* Al₂GaB₂P₄N in Imm2, no. 44: DFT (r2SCAN) ρ_calc 3.188 g/cc, mean nearest-neighbour distance 1.962 Å, unit cell dimension a 3.445 Å, length of lattice vector b 17.28 Å, unit-cell edge length c 4.956 Å, mean nearest-neighbor distance d_NN(N) 1.572 Å
* In₃Pt₅ in Pbam, no. 55: DFT (r2SCAN) ρ_calc 16.21 g/cc, mean nearest-neighbour distance 2.771 Å, unit cell dimension a 5.737 Å, length of lattice vector b 11.41 Å, unit-cell edge length c 4.131 Å, mean interatomic distance between indium and its 12 nearest neighbouring atoms 2.895 Å
* Al₄ScLa₃O₁₂ in Im3̄m, no. 229: DFT (r2SCAN) ρ_calc 6.031 g/cc, mean nearest-neighbour distance 2.025 Å, unit cell dimension a 7.485 Å, mean interatomic distance between lanthanum and its 12 nearest neighbouring atoms 2.658 Å, mean interatomic distance between scandium and its 12 nearest neighbouring atoms 2.611 Å
* ZrTaNi4 in F-43m: DFT-PBEsol ρ_calc 10.80 g/cc, mean nearest-neighbour distance 2.531 Å, unit cell dimension a 6.782 Å, mean interatomic distance between nickel and its 6 nearest neighbouring atoms 2.398 Å
* Hg₂ZnSSe₂ in Cmc2₁, no. 36: DFT-PBEsol ρ_calc 7.172 g/cc, mean nearest-neighbour distance 2.443 Å, unit cell dimension a 12.49 Å, length of lattice vector b 7.194 Å, unit-cell edge length c 6.766 Å, mean interatomic distance between zinc and its 4 nearest neighbouring atoms 2.390 Å
* In₂ZnCu₂Se₂S₃ in Cm, no. 8: DFT (r2SCAN) ρ_calc 5.064 g/cc, mean nearest-neighbour distance 2.365 Å, unit cell dimension a 20.65 Å, length of lattice vector b 3.977 Å, unit-cell edge length c 5.607 Å, lattice parameter β (conventional cell) 105.7 degrees
* PtAl₃Cu₂Ti₄ in Amm2, no. 38: DFT-PBEsol ρ_calc 6.778 g/cc, mean nearest-neighbour distance 2.665 Å, unit cell dimension a 3.941 Å, length of lattice vector b 3.941 Å, unit-cell edge length c 18.76 Å, mean interatomic distance between aluminum and its 12 nearest neighbouring atoms 2.735 Å
* PbSnLi₄I₈ in P1̄, no. 2: DFT-PBEsol ρ_calc 4.893 g/cc, mean nearest-neighbour distance 2.918 Å, unit cell dimension a 8.169 Å, length of lattice vector b 8.548 Å, unit-cell edge length c 8.558 Å, mean interatomic distance between tin and its 6 nearest neighbouring atoms 3.158 Å
* ZrSr₅BaO₈ in Immm, no. 71: DFT (r2SCAN) ρ_calc 4.870 g/cc, mean nearest-neighbour distance 2.363 Å, unit cell dimension a 7.174 Å, length of lattice vector b 7.347 Å, unit-cell edge length c 10.28 Å, mean interatomic distance between strontium and its 6 nearest neighbouring atoms 2.580 Å
* HfZrI3BrCl2 in P1: r²SCAN+D3(BJ) ρ_calc 4.860 g/cc, mean nearest-neighbour distance 2.671 Å, unit cell dimension a 6.287 Å, length of lattice vector b 6.765 Å, unit-cell edge length c 7.247 Å, mean interatomic distance between iodine and its 2 nearest neighbouring atoms 2.881 Å
* Sb2Si3S9 in P63/m: hybrid DFT (HSE06) ρ_calc 2.660 g/cc, mean nearest-neighbour distance 2.168 Å, unit cell dimension a 8.449 Å, unit-cell edge length c 12.45 Å, mean interatomic distance between antimony and its 3 nearest neighbouring atoms 2.463 Å
* Cu₂WHf₅ in Fmmm, no. 69: DFT-PBEsol ρ_calc 13.86 g/cc